Calculated properties

gas-phase protolysis Hf(N(CH3)2)4 + (CH3)2NNH2 → Hf(CH3N(CH3)NH)(N(CH3)2)3 + HN(CH3)2 by transition-state theory with Eckart tunneling on PW6B95-D3(BJ)//ωB97X-D3(BJ) (remark: the same calculation in ωB97M-V missed its lab check on rates; overstated, as the saddle lies below the reactants) -> log10(k$_∞$/cm³ molecule⁻¹ s⁻¹) at 100 °C -14.9, log10(k$_∞$/cm³ molecule⁻¹ s⁻¹) at 200 °C -15.2, log10(k$_∞$/cm³ molecule⁻¹ s⁻¹) at 300 °C -15.4, log10(k$_∞$/cm³ molecule⁻¹ s⁻¹) at 400 °C -15.4
pristine Cu(111), band of the C-C stretch of CH bonded to two C and Ru (the lower in wavenumber of 2 such; one mode per cell) at the reacting site after the step RuCp2 → Ru(C5H5)* + C5H5*, 0.9 nm² cell by rev-vdW-DF2 (remark: not checked against measurements; the product may have lower forms) -> out-of-plane IR intensity per cell 8.6 km/mol
clean AlN(10$\bar{1}$0), surface N atom (bonded to 2 Al, and to C of the adsorbate; 0.1 Å above the adsorbate-free surface's top heavy atom) beside intact adsorbed Mo(CO)6, coverage 1.08 per nm² by r2SCAN on r2SCAN+rVV10 geometries (remark: a bond of the surface opens) -> Bader atomic charge q(N) in the electronic ground state -1.92 e, Bader charge on N in the core-hole state, including the charge of the hole -1.54 e
breaking of the Sc-O bond in a cluster model of Sc$_2$O$_3$, Sc(OH)F(H$_2$O)-OSc(OH)$_2$(H$_2$O), on reaction with OH⁻ in the aqueous phase, 3 further explicit waters, etchant at 1 mol/L, hydrolysis by ωB97M-V/SMD//B3LYP-D4 (remark: this method missed its lab check; includes the metal's uptake of water; the metal may hold too few waters; forms with a further bridge, which can be much lower, were left out) -> ΔE‡ for Sc–O cleavage relative to separated reactants -146.4 kJ/mol, product complex (PC) electronic energy relative to infinitely separated reactants -156.2 kJ/mol
a-In-Zn-O (cation ratio In:Zn = 1:2), O atom (bonded to 2 In and 2 Zn at 1.95 to 2.31 Å), defect-free, quenched sample 3 by HSE06 on r2SCAN geometries (remark: such values missed their lab check; a learned potential made the glass) -> ¹⁷O NMR quadrupolar coupling parameter C_Q 2.66 MHz
a-Ga-Zn-O (cation ratio Ga:Zn = 1:2), O atom (bonded to 2 Ga and 1 Zn; 3.56 Å from the defect) at an O vacancy with one H 3.8 Å away (charge -1; as H on metal; the missing O was bonded to 2 Ga and 1 Zn; the metals nearest to the vacant site are Zn at 1.7 Å, Ga at 1.8 Å, Zn at 2.1 Å, Zn at 2.4 Å and Zn at 2.8 Å) by LAK on r2SCAN geometries (remark: such values missed their lab check; a learned potential made the glass; metals trap two of the electrons, and in HSE06 such forms are almost never as stable as charge +1) -> ¹⁷O NMR quadrupolar coupling parameter C_Q 3.20 MHz
amorphous In-Ga-Zn-O (In:Ga:Zn = 2:3:1), Zn atom (bonded to 4 O at 1.90 to 1.97 Å), defect-free, quenched sample 3 by r2SCAN meta-GGA (remark: such values missed their lab check; a learned potential made the glass) -> QCC C_Q for Zn-67 24.0 MHz, EFG asymmetry parameter η 0.56
Re (rhenium) in P6$_3$/mmc, #194, suspended (10$\bar{1}$1)-oriented film, 1.9 nm in thickness,, 18 atomic layers, both faces Re-terminated and cut 0.35 Å above the next layer, 300 K, current along [11-2-3] by RPBE on rescaled r2SCAN geometries (remark: not checked against measurements) -> ballistic conductance per unit width at E − E$_F$ = -0.2 eV 18.4 G₀/nm, ballistic conductance per unit width at E − E$_F$ = -0.1 eV 18.6 G₀/nm, ballistic conductance per unit width at E − E$_F$ = +0.1 eV 16.1 G₀/nm, ballistic conductance per unit width at E − E$_F$ = +0.2 eV 17.0 G₀/nm
monolayer H-WTe2 on a polar monolayer of CuInP2S6, √3×√3 on 1×1 cells, rotated by 30°, the polar layer strained to fit, the polar layer's dipole away from H-WTe2, which lies on its side without the Cu by rev-vdW-DF2 (remark: not checked against measurements) -> valence band offset (H-WTe2's edge minus the polar layer's) 1.395 eV, valence band edge of H-WTe2 relative to the vacuum below the polar layer -4.629 eV, conduction band offset (H-WTe2's edge minus the polar layer's) 0.883 eV, conduction band edge of H-WTe2 relative to the vacuum below the polar layer -3.486 eV
SiO$_2$(101) (α-cristobalite, 4.9 single silanols/nm²), reaction O-ZrCl(OH)2* + H2O → O-Zr(OH)3* + HCl (co-reactant's ligand exchange; following O-H* + ZrCl4 → O-ZrCl3* + HCl and then O-ZrCl3* + H2O → O-ZrCl2(OH)* + HCl and then O-ZrCl2(OH)* + H2O → O-ZrCl(OH)2* + HCl; the grafted Zr is bonded to one O and one OH of the surface), 1.63 nm² cell by RPBE//r2SCAN+rVV10 (remark: r2SCAN+rVV10 missed its lab check on barriers; the saddle may be that of another motion) -> forward barrier from the adsorbed state 0.58 eV, energy of the transition state with respect to the infinitely separated reactants 0.26 eV, reverse energy barrier from the product state before desorption 0.07 eV, overall barrier E$_b$ (biggest climb from any state to a downstream state, up to and including desorption) 0.69 eV
the reaction CH3NCH2CH(CH3)O* → CH3CHCH2NCH3* + O* on Al/Cu-terminated θ-CuAl2(101) by rev-vdW-DF2 (remark: not checked against measurements; the surface itself rearranges) -> reaction energy with each species adsorbed separately -0.72 eV
amorphous HfO2 with 6.7 OH per nm², C atom (in C4H10O3P; bonded to 2 H and 2 C; one of 2 alike) of reacted BuPO3H2 (split into C4H10O3P (on Hf) and H (on O)), coverage 0.42 per nm² by r2SCAN ΔSCF on r2SCAN+rVV10 geometries (remark: its lab check passed, but had no case like this; one small patch, and a learned potential made the glass; other products may be lower) -> BE(C 1s) relative to E$_{vac}$ of the surface prior to adsorption (single-line experimental calibration) 289.80 eV